DFT results

B20 PtAl, Fe substituting for Pt (Fe_Pt), 1/16 substitution; PBEsol; lattice parameter along the a axis 4.857 Å; mean dopant–neighbour distance over the 7 closest atoms 2.569 Å; ΔV/V (per-atom volumes) -0.666 %
Zr6B2CS3 [P-1, no. 2]; r²SCAN; lattice parameter along the a axis 3.504 Å; lattice constant b 7.307 Å; lattice parameter c 8.107 Å
ZrTiS4 [P-1, no. 2]; HSE06+D3; lattice parameter along the a axis 3.531 Å; lattice constant b 6.118 Å; lattice parameter c 6.890 Å; ρ 3.467 g/cc; average nearest-neighbor distance 2.446 Å; average distance from Zr to its 6 nearest neighbors 2.535 Å
RuN2 (ruthenium dinitride) [Pnnm, no. 58], vanadium substituting for Ru, 1/8 substitution; PBEsol; lattice parameter along the a axis 4.049 Å; lattice constant b 4.854 Å; lattice parameter c 2.684 Å; mean dopant–neighbour distance over the 6 closest atoms 2.054 Å; ΔV/V (per-atom volumes) -0.006 %
Zr3C2Sn [P63/mmc, no. 194], Mo substituting for Zr (Mo_Zr) (3-fold site), 1/18 substitution; r²SCAN; lattice parameter along the a axis 3.359 Å; lattice parameter c 19.90 Å; mean dopant–neighbour distance over the 3 closest atoms 2.154 Å; ΔV/V (per-atom volumes) -1.366 %
Pb7SnS6Se2 [P2/m, no. 10], P substituting for S (P_S) (next to 4 Pb and 2 Sn), 1/12 substitution; r²SCAN; lattice parameter along the a axis 7.338 Å; lattice constant b 4.221 Å; lattice parameter c 14.12 Å; mean dopant–neighbour distance over the 6 closest atoms 2.911 Å; ΔV/V (per-atom volumes) -0.773 %
Ag4CdGe2S7 [Cc, no. 9], P substituting for S (P_S) (site 2 of 7), 1/14 substitution; HSE06; lattice parameter along the a axis 17.53 Å; lattice constant b 6.876 Å; lattice parameter c 10.79 Å; mean dopant–neighbour distance over the 4 closest atoms 2.388 Å; ΔV/V (per-atom volumes) 0.506 %
CaMgLaAg [P4mm]; PBEsol; lattice parameter along the a axis 3.775 Å; lattice parameter c 7.726 Å
TaMoS3Te [P2/m]; r2SCAN+rVV10; lattice parameter along the a axis 5.798 Å; lattice constant b 3.218 Å; lattice parameter c 13.14 Å; ρ 6.800 g/cc; average nearest-neighbor distance 2.472 Å; conventional unit-cell parameter β 94.16 deg
KSrNb2O6 [Cmmm, no. 65], B substituting for O (B_O) (site 2 of 2), 1/18 substitution; r²SCAN; lattice parameter along the a axis 8.172 Å; lattice constant b 8.093 Å; lattice parameter c 4.012 Å; mean dopant–neighbour distance over the 2 closest atoms 2.062 Å; ΔV/V (per-atom volumes) 2.439 %
HfTaSn2S8 [C2/m, no. 12], Bi substituting for Sn (Bi_Sn), 1/4 substitution; r2SCAN+D3(BJ); lattice parameter along the a axis 24.40 Å; lattice constant b 3.603 Å; lattice parameter c 6.262 Å; mean dopant–neighbour distance over the 6 closest atoms 2.685 Å; ΔV/V (per-atom volumes) 1.901 %
RhPt2Al4 [C2/m, no. 12]; r²SCAN; lattice parameter along the a axis 7.305 Å; lattice constant b 4.217 Å; lattice parameter c 7.273 Å; ρ 9.453 g/cc; average nearest-neighbor distance 2.538 Å; average distance from Rh to its 14 nearest neighbors 2.768 Å
Cd2Zn2Se3Te [C2]; r²SCAN; lattice parameter along the a axis 13.27 Å; lattice constant b 6.029 Å; lattice parameter c 6.037 Å; conventional unit-cell parameter β 116.5 deg
Sr2Pd4ZnSi3 [P-4m2, no. 115], Ga substituting for Si (Ga_Si) (5-fold site), x_Ga = 16.7%; r²SCAN; lattice parameter along the a axis 4.369 Å; lattice parameter c 9.930 Å; mean dopant–neighbour distance over the 5 closest atoms 2.588 Å; ΔV/V (per-atom volumes) 1.154 %
tetragonal perovskite strontium hafnate, Rh substituting for Sr (Rh_Sr), 1/6 substitution; PBEsol; lattice parameter along the a axis 5.671 Å; lattice parameter c 8.252 Å; ΔV/V (per-atom volumes) -1.740 %
SrCaAuSi3 [Fmmm, no. 69]; r²SCAN; lattice parameter along the a axis 8.293 Å; lattice constant b 9.061 Å; lattice parameter c 14.34 Å
Ti6Pt7Al16 [Fm-3m, no. 225], Pd substituting for Pt (Pd_Pt) (site 1 of 2), 1/7 substitution; r²SCAN; lattice parameter along the a axis 12.15 Å; mean dopant–neighbour distance over the 8 closest atoms 2.526 Å; ΔV/V (per-atom volumes) -0.115 %
Na3Ca2TaO6 [Fddd, no. 70], S substituting for O (S_O) (site 1 of 2), 1/12 substitution; HSE06; lattice parameter along the a axis 6.835 Å; lattice constant b 9.574 Å; lattice parameter c 20.01 Å; mean nearest-neighbor distance dNN of the dopant site 2.530 Å; ΔV/V (per-atom volumes) 6.647 %
LiAlMo2O8 (lithium aluminum molybdate) [P-1, no. 2], Ta substituting for Mo (Ta_Mo) (site 1 of 2), 1/8 substitution; HSE06; lattice parameter along the a axis 6.642 Å; lattice constant b 7.122 Å; lattice parameter c 6.985 Å; mean dopant–neighbour distance over the 4 closest atoms 1.881 Å; ΔV/V (per-atom volumes) -1.867 %
HfNi6Sn [P4/mmm, no. 123], Bi substituting for Sn (Bi_Sn), 1/4 substitution; r²SCAN; lattice parameter along the a axis 3.707 Å; lattice parameter c 7.383 Å; mean dopant–neighbour distance over the 12 closest atoms 2.651 Å; ΔV/V (per-atom volumes) 1.002 %
Fe3Sn [P63/mmc, no. 194], Ni substituting for Fe (Ni_Fe), 1/18 substitution; PBEsol; lattice parameter along the a axis 5.340 Å; lattice parameter c 4.254 Å; mean dopant–neighbour distance over the 12 closest atoms 2.638 Å; ΔV/V (per-atom volumes) -0.244 %
Sc6GeSe2S3 [C2/m, no. 12], Lu substituting for Sc (Lu_Sc) (site 2 of 2), 1/18 substitution; r²SCAN; lattice parameter along the a axis 6.561 Å; lattice constant b 11.37 Å; lattice parameter c 6.565 Å; mean dopant–neighbour distance over the 6 closest atoms 2.710 Å; ΔV/V (per-atom volumes) 0.654 %
Ti5Sn3 [P63/mcm, no. 193]; r²SCAN; lattice parameter along the a axis 8.040 Å; lattice parameter c 5.426 Å; vs experimental value: a = 8.07, c = 5.46 Å (D8_8)
NiAlS2 [I-42d]; PBEsol; lattice parameter along the a axis 5.163 Å; lattice parameter c 10.39 Å; ρ 3.593 g/cc; average nearest-neighbor distance 2.225 Å; shortest interatomic distance 2.210 Å